the reaction TiI4* → TiI3* + I* on Al-terminated γ-TiAl(110) precovered with 3.7 CH3CH(CH2)CH3 per nm², 1.37 nm² cell | optB88-vdW//rev-vdW-DF2 (remark: the same calculation in rev-vdW-DF2 missed its lab check on clean surfaces' barriers; the surface itself rearranges; the layer rearranges into a higher form than its reference, and a lower one may exist; may include a further rebuilding of the surface; DFT didn't follow the whole path) | energy of the transition state relative to the gas-phase reactant 0.58 eV
HCHO/D0_23-ZrAl3(110) (Al-terminated) | optB88-vdW//rev-vdW-DF2 (remark: the same calculation in rev-vdW-DF2 missed its lab check on binding energies) | harmonic free energy of adsorption at 10 Pa (200 °C) -0.69 eV | harmonic free energy of adsorption at 10 Pa (300 °C) -0.44 eV | harmonic free energy of adsorption at 10 Pa (400 °C) -0.19 eV
CH3CH(CH3)OH on (0001)-oriented ruthenium with a preadsorbed MeCp density of 1.9 × 10¹⁴ cm⁻², surface cell area 1.59 nm² | optB88-vdW//rev-vdW-DF2 (remark: the same calculation in rev-vdW-DF2 missed its lab check on clean surfaces; the clean surface's cell may differ in width) | change in adsorption energy from the clean surface (positive if weaker) 0.05 eV
reaction Ti(N(CH3)2)2Cl2* → Ti(N(CH3)2)2Cl* + Cl* on Si-terminated C54-TiSi2(111) precovered with 5.1 I per nm², surface cell area 1.36 nm² | rev-vdW-DF2 (remark: this method missed its lab check on clean surfaces' barriers; the barrier may be too high, as the path starts above the reactants' lowest state; the layer rearranges into a higher form than its reference, and a lower one may exist) | activation barrier from the adsorbed reactant 0.39 eV
InGaZnO4 (amorphous), 15 O atoms (those within 4 Å of the defect) at an O vacancy holding one H (charge -1; as H on metal; the missing O was bonded to 3 In; nearest metals In at 1.7 Å, In at 1.8 Å, In at 2.2 Å, Zn at 3.1 Å and In at 3.2 Å) | r²SCAN (remark: not checked against measurements; a learned potential made the glass; it may ionize in a larger cell; metals trap two of the electrons, and in HSE06 such forms are almost never as stable as charge +1; without the cell's charged background, about 0.2 eV higher per unit of positive charge) | mean initial-state O 1s binding-energy shift (relative to the same atoms without the defect) -0.15 eV
Sb2Te3 (antimony telluride), primary Sb recoil, tetradymite structure, 6-fold coordinated by Te, 140-atom supercell at 0 K, r2SCAN+rVV10 lattice constants, recoil ~3° from [11-20] and 43° from a bond direction, impact parameter 0.2 Å with the Sb atom 4.3 Å ahead, single trajectory at 7.57 eV recoil energy | RPBE on r2SCAN geometries (remark: not checked against measurements) | energy stored in the relaxed damage 2.30 eV
β-PbF2(111), reaction Pb(PMe3)* + 2 F* → Pb vacancy + PbF2(PMe3)(g) at a top Pb atom (originally bonded to 7 F), 1.35 nm² cell | HSE06-D3(BJ)//r2SCAN+rVV10 (remark: not checked against measurements; the vacancy's form may be peculiar to r2SCAN+rVV10) | desorption energy of the etch product 3.04 eV
C on O's site with added H near the interface of amorphous Al2O3 on β-Ga2O3(-201), 0.8 Å into the β-Ga2O3 from interface 1 | HSE (remark: one site in one model; the passivant doesn't stay bonded at the defect; this method missed its lab check) | isotropic C-13 hyperfine coupling of the atom with the most spin (charge state +2) 58.8 MHz
amorphous phase of Hf2Si2O5N2, reaction Hf-O + NH3 → Hf-NH2 + H-O of one molecule with one Hf-O bond, scission of one 1.96 Å bond chosen for its low-energy product, with 6 O around the attacked hafnium and 2 Hf subtending 147° at the leaving oxygen | r2SCAN+rVV10 (remark: this method missed its lab check on reaction energies; a learned potential made the glass; other bonds change too; the search is unsure in glasses with a metal; the attacked bond doesn't fully break) | reaction energy (from the free gas and the empty glass, negative if favourable) -1.62 eV
amorphous gallium-zinc oxide (5:1 Ga:Zn), Ga atom (with a share of the trapped electrons; neighbours O at 1.90, 1.91, 1.94 and 2.24 Å; nearest metal Ga at 2.76 Å; 1.72 Å from the defect) at an O vacancy with one H 2.4 Å away (charge -1; as H on metal; the missing O was bonded to 3 Ga; the metals nearest to the vacant site are Ga at 1.5 Å, Ga at 1.7 Å, Ga at 2.1 Å, Ga at 3.1 Å and Zn at 3.4 Å) | r²SCAN (remark: not checked against measurements; a learned potential made the glass; metals trap two of the electrons; without the cell's charged background, about 0.2 eV higher per unit of positive charge; with the core hole its sign may differ) | initial-state Ga 1s binding-energy shift (relative to its element's mean in the defect-free film) 0.07 eV | initial-state Ga 1s binding-energy shift (relative to the same atom without the defect) 0.03 eV
β-Si3N4(0001) with 6.0 NH2 and 6.0 NH per nm², N atom (in a molecule with no bond to the surface; bonded to 2 C and Hf; one of 4 alike) of intact adsorbed Hf(NEt2)4, coverage 0.67 per nm² | PBEsol ΔSCF on r2SCAN+rVV10 geometries (remark: not checked against measurements) | core-level N 1s binding-energy shift (relative to N bonded to 2 C and Hf in gaseous Hf(NEt2)4) -0.71 eV
gaseous Fe(CO)4(OH2), name: aquatetracarbonyliron | binary-encounter-Bethe (BEB) theory on G0W0 levels//ωB97X-D3(BJ) (remark: not checked against measurements) | total electron-impact ionization cross section at 8 eV 0.0816 Å² | total electron-impact ionization cross section at 10 eV 0.605 Å² | total electron-impact ionization cross section at 12 eV 1.20 Å² | total electron-impact ionization cross section at 15 eV 2.05 Å² | total electron-impact ionization cross section at 20 eV 5.20 Å² | total electron-impact ionization cross section at 30 eV 10.9 Å²